DFT results

Task: estimate the r2SCAN+rVV10 result for ordered Mg0.5Cd0.5S (P3m1, #156).
Answer: E_f -1.2 eV per atom